Simulation summary

Q: What does SevenNet-l3i5+D3(BJ) (machine-learned potential) give for LaYTa$_2$O$_8$ in #3 (+1.6% uniaxial strain along [001])?
A: The elastic strain energy is 1.894 meV/atom and the uniaxial stress (tension positive) is 2.945 GPa.

Task: estimate the r2SCAN+rVV10 result for 2H-tin disulfide (+5.4% shear strain between [1-100] and [0001]).
Answer: elastic strain energy 1.629 meV/atom and shear stress τ 0.382 GPa